First-principles data

Tl3CrSb3S8 [R-3m] by r²SCAN+rVV10 → saturation magnetic polarisation J_s 0.062 T, degree of spin polarisation at the Fermi energy 83 %
orthorhombic potassium plutonium bromide K2PuBr5 [Pnma, No. 62] by r²SCAN+U → saturation magnetic polarisation J_s 0.22 T